Calculated properties

With GGA-PBEsol, we obtain for Ti4WMn5 in P4/mmm a lattice constant a of 2.945 Å, a cell parameter along the c axis of 14.75 Å, a theoretical density of 8.435 g/cm³ and a mean nearest-neighbour distance of 2.541 Å. Calculations on Ba2FeZnN in P4/mmm with SevenNet-l3i5 (machine-learned potential) (remark: not the ground state) yield a mean atomic volume of 25.3 Å³/atom.